r2SCAN+rVV10 run on La4GaTe3 (space group P2/c) finished: average Bader volume of La = 25.1 Å3, average Bader volume of Ga = 38.3 Å3, average Bader volume of Te = 42.9 Å3
HSE06 run on BaGe(SO4)2 (space group R-3m) finished: calculated minimum direct band gap = 5.42 eV, calculated band-gap energy (incl. SOC) = 5.21 eV